Q: What does r²SCAN give for polar o-HfO$_2$ with 3.12% of the cations replaced by Ba and 1.56% of the O sites left vacant as compensation (ε = +1% (biaxial), (001) film, Hf$_{31}$BaO$_{63}$ SQS supercell, uniform P reversal, oxygen moving across the cation planes via a Pbcm structure) (remark: not checked against measurements)?
A: The activation barrier for ferroelectric switching is 176.8 meV per formula unit, the reaction energy of polarization switching, E$_{final}$ − E$_{initial}$, without dopant rearrangement is -0.1 meV per formula unit and the c-axis spontaneous polarization, half the polarization change on switching is 68.0 μC/cm².

Task: estimate the RPBE//rev-vdW-DF2 result for the reaction Ru(dmbd)(CO)3* + O* → Ru(dmbd)(CO)2* + CO2* on Ru(0001) (dmbd: 2,3-dimethylbutadiene) (remark: this method puts whole depositions too far uphill; a ligand is bound by another atom than usual).
Answer: reaction energy for separately adsorbed reactants and products 0.54 eV

Task: estimate the PBE0-D3(BJ) result for the gas-phase reaction Sc(allyl)3 → Sc(allyl)2 + allyl (remark: not checked against measurements).
Answer: bond strength as the dissociation enthalpy at T = 298 K 274.2 kJ/mol and reaction entropy at 298 K and 1 bar 176 J/(mol K)

Q: What does LAK on r2SCAN geometries give for a Ga atom (with a share of the trapped electrons; neighbours O at 1.89, 1.92, 1.95 and 1.96 Å; nearest metal In at 2.62 Å; 1.95 Å from the defect) at an O vacancy (charge 0; the missing O was bonded to 2 In and 2 Ga; nearest metals In at 1.6 Å, Ga at 2.0 Å, Ga at 2.4 Å, In at 2.6 Å and Zn at 2.9 Å) in non-crystalline InGaZnO$_4$ (remark: such values missed their lab check; a learned potential made the glass)?
A: The ⁷¹Ga quadrupolar coupling constant C_Q is 29.8 MHz and the electric field gradient asymmetry parameter is 0.57.

Q: What does LAK on r2SCAN geometries give for a Ga atom (neighbours O at 1.83, 1.83 and 1.85 Å; nearest metal Ga at 2.84 Å; 1.91 Å from the defect) with the most spin in its sphere at an O vacancy (charge +1; the missing O was bonded to 4 Ga; nearest metals Ga at 1.9 Å, Ga at 2.2 Å, Ga at 2.3 Å, Ga at 2.4 Å and Ga at 3.5 Å) in non-crystalline In-Ga oxide of metal composition In:Ga = 1:5 (remark: not checked against measurements; a learned potential made the glass; it may ionize in a larger cell; the isotropic part lacks core polarization; this form is never the stable one in HSE06)?
A: The Fermi contact term of the ⁶⁹Ga nucleus is 1980 MHz, the principal ⁶⁹Ga hyperfine coupling constant of smallest magnitude is 1913 MHz, the ⁶⁹Ga hyperfine principal value (intermediate in magnitude) is 1915 MHz and the principal ⁶⁹Ga HFCC (largest in magnitude) is 2111 MHz.

Task: estimate the ωB97M-V//ωB97X-D3(BJ) result for the gas-phase dissociation GeH3Et⁺ → GeH3 + C2H5⁺ (remark: not checked against measurements).
Answer: D(0 K) 1.76 eV

Task: estimate the rev-vdW-DF2 result for Rh(CH$_3$CH(CH$_2$)CH$_3$)(PF$_3$)$_2$* + H* → Rh(PF$_3$)$_2$* + CH$_3$CH(CH$_3$)CH$_3$* on the Al/Rh-terminated RhAl(110) surface.
Answer: length of the breaking Rh-C bond in the transition state 2.35 Å, transition-state C–H distance for the bond being formed 1.61 Å, abs(ν$_{imag}$) at the TS, rigid slab 805 cm-1, net atomic Bader charges summed over the adsorbate in the transition state -0.91 e and ZPE correction to the forward barrier 0.00 eV

Task: estimate the PBE0-D3(BJ) result for the gas-phase reaction CoHCl → Co + HCl (remark: not checked against measurements).
Answer: enthalpy of activation, ΔH‡, at T = 298 K for one step 202.2 kJ/mol and one-step entropy change on activation at 298 K and 1 bar 11 J/(mol K)

Task: estimate the rev-vdW-DF2//r2SCAN+rVV10 result for the reaction N-H* + MoOCl4 → N-MoOCl3* + HCl on AlN(0001), with NH2 on three in four of the top Al atoms and NH3 on the rest (1.00 nm² cell) (remark: not checked against measurements; other bonds change too; the polar slab has an unscreened field).
Answer: overall energy change of reaction from isolated reactants to isolated products -0.53 eV

Q: What does PBE0-D3(BJ)//ωB97X-D3(BJ) give for the gas-phase EI fragmentation pathway CH$_2$FCF$_2$ + e⁻ → CH$_2$FCF + F⁺ + 2e⁻ (parent molecule: 1,1,2-trifluoroethyl radical) (remark: not checked against measurements)?
A: The 0 K thermochemical threshold energy is 22.22 eV.

Q: What does harmonic transition-state theory on r2SCAN+rVV10//rev-vdW-DF2 give for the reaction CH* → C* + H* on Mo(110) (remark: the same calculation in rev-vdW-DF2 missed its lab check on barriers)?
A: The base-10 logarithm of the forward reaction rate constant in s⁻¹ at 200 °C is 1.5, the base-10 logarithm of the forward reaction rate constant in s⁻¹ at 300 °C is 3.5, the base-10 logarithm of the forward reaction rate constant in s⁻¹ at 400 °C is 4.9 and the log10 of the backward rate constant in site⁻¹ s⁻¹ at 300 °C and unit coverages is 2.7.

Q: What does rev-vdW-DF2 give for the reaction Al(CH3CH(CH2)CH3)2* → Al(CH3CH(CH2)CH3)* + CH3CH(CH2)CH3* on Al-terminated RuAl(100) (remark: this method puts whole depositions too far uphill)?
A: The reaction energy for separately adsorbed reactants and products is 0.31 eV.